First-principles data

We ran PBEsol+SOC on KNiRhCl6 (space group P-31c) and found that its net magnetization is 0.22 μB per atom.

When CaCrCoC2 (space group I-4m2) (120° spiral magnetic order) is calculated with PBEsol, the net magnetization is 0.00 μB per atom.

We ran rVV10 on FeI3 (space group P-31m) and found that its net magnetization is 0.25 μB per atom.

When MgBeMn2Te4 (space group R3m) is calculated with PBEsol (remark: not the ground state), the net magnetization is 1.23 μB per atom.

When NiRhPdGa (space group F-43m) (under biaxial strain of -2% in the (001) plane) is calculated with LDA, the net magnetization is 0.17 μB per atom.

When BaSrMnO4 (space group I4mm) is calculated with HISS, the net magnetization is 0.00 μB per atom.

We ran rVV10 on molysite (FeCl3) (space group R-3) (remark: not the ground state) and found that its net magnetization is 1.25 μB per atom.

When W3VS6Se2 (space group P3m1) (under 4 GPa pressure) is calculated with r²SCAN+D3(BJ), the net magnetization is 0.08 μB per atom.